r2SCAN+rVV10 gives an ultrathin sheet of tetragonal bismuthyl bromide (1 layer) an electron affinity of 4.72 eV.
vdW-DF-cx gives rhombohedral K$_{3}$TaSeTe$_{3}$ (R3m, #160) a theoretical widest gap near the Fermi level of 1.379 eV and a theoretical gap between filled and empty levels of 1.379 eV.
TPSSh predicts that Hf3ZrN4O2 (Amm2) has a theoretical band gap of 2.59 eV.
HSE06 gives InGa4Sb5 (Imm2) a theoretical band gap of 0.59 eV.